First-principles data

Compound & Symmetry & Case & Functional & Remark & Result \\
\hline
Hg2LaPd5 & No. 139 & (112) surface plane & r2SCAN & - & electron work function 3.9 eV \\
Nb4O5 & Cmmm & (010) surface, slab: large & learned potential, on a structure that it relaxed and DFT didn't & - & machine-learning force field (MLFF) adsorption energy ΔE_ads of H at a geometry relaxed only with the MLFF 0.31 eV \\
GeRb8S16Zn11 & No. 5 & - & r2SCAN & - & B_0 31 GPa \\
Bi3Ca2F20K3Sr2 & No. 38 & - & r2SCAN & - & ΔE_f -3.3 eV/atom \\
AcClO4W & No. 12 & - & an optimally tuned hybrid (PBE-based) & - & tuned amount of Fock exchange in the short range 49.4 %; spread of the WF selected for tuning 1.42 Å² \\
Th2BeGa2Si3 & P63/mmc & - & r2SCAN & - & B_0 100 GPa \\
NO5Sb & No. 14 & - & rev-vdW-DF2 & - & magnetization M 0.0 μ_B/atom \\
Cd2(CO3)F2 & Pbcn & - & HSE06 & - & volume per atom 12 Å³ per atom \\
C4Hf6In3 & No. 187 & - & r2SCAN & - & ΔE_f -0.9 eV/atom \\
Ga3La3Mo2O12 & No. 230 & - & HSE06 & - & volume per atom 13 Å³ per atom \\
HgHfO3 & R-3c & - & r²SCANh & - & computed band-gap energy 2.7 eV \\
hR24-WB3 & R-3m & (10-11) surface & PBEsol & - & electron work function 6.0 eV \\
La23O47STc & No. 6 & - & r2SCAN & - & volume per atom 16 Å³ per atom \\
NZr3 & No. 182 & (21-31) surface plane & LDA & - & surface energy per unit area 2.2 J m⁻² \\
AsCa12Ga11N36Si12 & No. 1 & - & r2SCAN & - & B_0 167 GPa \\
DyIn3O6 & No. 54 & (111) surface plane & r2SCAN & 4f levels left out & ionization potential (IP) 6.2 eV \\